First-principles data

PBEsol run on Ga2AlPSb2 (P3m1), -1% equibiaxial strain in (10-10) finished: lowest optical phonon at the zone centre (negative if imaginary) = 40.57 cm⁻¹
r2SCAN run on Al7P4As2Sb (R3m) finished: lowest optical phonon at the zone centre (negative if imaginary) = 44.07 cm⁻¹, mean lattice thermal conductivity at 300 K = 36.03 W/(m K), lattice thermal conductivity across the c axis at 300 K = 46.02 W/(m K), mean lattice thermal conductivity at 300 K with a single isotope of each element = 36.29 W/(m K)
MACE-MPA-0+D3(BJ) (machine-learned potential) run on ordered Ga0.4Al0.6As0.6Sb0.4 (Imm2) finished: lowest optical phonon at the zone centre (negative if imaginary) = 52.58 cm⁻¹
GFN1-xTB (tight binding) run on WZrS2Se2 (P3m1), -0.8% biaxial strain in the (0001) plane (remark: doubtful: it relaxed to a cell whose proportions differ from the given one's by over 8%) finished: lowest optical phonon at the zone centre (negative if imaginary) = 20.33 cm⁻¹
PBEsol run on ordered Mg0.2Cd0.8Te (I-4m2), -1% equibiaxial strain in (001) finished: lowest optical phonon at the zone centre (negative if imaginary) = 27.96 cm⁻¹
LDA run on P2Se (P21/m) finished: lowest optical phonon at the zone centre (negative if imaginary) = 71.94 cm⁻¹
PBEsol run on Y2MnV3Al4C2 (Fmmm) (remark: not the ground state) finished: lowest optical phonon at the zone centre (negative if imaginary) = 95.72 cm⁻¹
r2SCAN run on CuNiO2 (C2/m), -1% equibiaxial strain in (001) (remark: doubtful) finished: lowest optical phonon at the zone centre (negative if imaginary) = 144.5 cm⁻¹
MACE-MPA-0 (machine-learned potential) run on L12 Pt3Ni (Pm-3m), applied [110]–[001] shear of +4.5% finished: lowest optical phonon at the zone centre (negative if imaginary) = 104.1 cm⁻¹
r2SCAN+D3(BJ) run on Ar (P63/mmc), 3 GPa (remark: doubtful: two programs disagree under rVV10) finished: lowest optical phonon at the zone centre (negative if imaginary) = 65.71 cm⁻¹
MACE-MPA-0 (machine-learned potential) run on MnRuAs4 (P2/m) finished: lowest optical phonon at the zone centre (negative if imaginary) = 101.0 cm⁻¹
HSE06 run on SrSnTeO6 (P312) finished: lowest optical phonon at the zone centre (negative if imaginary) = 122.7 cm⁻¹